DFT results

| Crystal | expt. | Functional | Static dielectric constant κ |
|---|---|---|---|
| spinel CdIn2S4 | static permittivity 17 | BLYP | 16.2 |